Simulation summary

formula & symmetry & system & method & remark & result & lab value \\
\hline
Lu2Te3 & No. 167 & - & HSE06@PBE & - & calculated Eg^dir 2.123 eV & - \\
Ni4GeSi3 & No. 146 & - & MACE-MPA-0 (machine-learned potential) & - & lowest optical-branch frequency at the BZ center (negative for an imaginary mode) 126.3 cm^-1 & - \\
Pb2SbTaO6 & No. 38 & - & PBEsol & - & harmonic mean of the directional hole effective masses 0.480 m_0 & - \\
LiLuO2 & R-3m & - & PET-MAD-S 1.6+D3(BJ) (machine-learned potential) & - & mean atomic volume 11 Å³/atom & - \\
Al2SbBr & No. 187 & - & LDA & - & average DOS within approximately ±0.2 eV of the Fermi level 0.219 states/eV per atom & - \\
InBiPF & - & sheet & HSE06 & doubtful & electron affinity (EA) 4.3 eV & - \\
LiBiSe2 & R-3m & - & PET-MAD-S 1.6 (machine-learned potential) & - & mean atomic volume 24 Å³/atom & - \\
Ta3CN2 & C2/m & -0.5% uniaxial strain along [100] & optB88-vdW & - & average DOS within approximately ±0.4 eV of the Fermi level 0.361 states/eV per atom & - \\
LuNbSi2 & No. 26 & - & PET-OMAD-S (machine-learned potential) & - & lowest optical-branch frequency at the BZ center (negative for an imaginary mode) 97.74 cm^-1 & - \\
Ba4PbHf5O15 & No. 123 & - & PBE & - & E_form -3.2 eV atom⁻¹ & - \\
wurtzite GaN & P63mc & - & HSE06 & - & calculated bandgap 2.9 eV & band gap 3.39 eV (wurtzite, 298 K) \\
Ca2AlTaO6 & No. 123 & - & SevenNet-0 (machine-learned potential) & without LO-TO splitting & highest optical phonon frequency at Γ 784 cm^-1 & - \\